Formula, System, Theory, Shortest bond length from Ni to the ligand's phosphoryl O [Å], Longest bond length from Ni to the ligand's phosphoryl O [Å], Distance between nickel and the coordinated water oxygen [Å]
aqueous [Ni(C2H6O7P2)(H2O)4], "octahedral, triplet, ligand bound by 2 phosphoryl O, protonated at alcohol O and phosphoryl O ×2; ligand, in any protonation state: 1-hydroxyethane-1,1-diphosphonate", B3LYP-D4/C-PCM with no outer waters, 2.074, 2.079, 2.102